Formula & Case & Theory & Remark & Result \\
\hline
Al(N(CH3)3) adsorbed on Al/Ir-terminated IrAl(110) & - & rev-vdW-DF2 & this method missed its lab check & energy of formation from Al(s), CH4(g), NH3(g) and H2(g) 0.17 eV \\
4H-SiC with SiO2 films on its polar faces & C atom (bonded to 3 Si at 1.78 to 1.79 Å; 0.0 Å from the defect's centre; 0.8 Å into the 4H-SiC from the interface at the C face (000-1) of 4H-SiC) at a C dangling bond (backed by three Si) (charge -1; 0.8 Å into the 4H-SiC from the interface at the C face (000-1) of 4H-SiC) in a stack & PBEsol ΔSCF on HSE06 geometries & atoms' shifts narrowly missed their lab check; one small model of the interface & C 1s core-level shift (CLS) referenced to the same atom in the defect-free cell -2.19 eV; initial-state term of ΔE_B(C 1s) relative to the same atom in the defect-free model -1.75 eV; final-state contribution to the C 1s core-level shift relative to the same atom without the defect -0.44 eV \\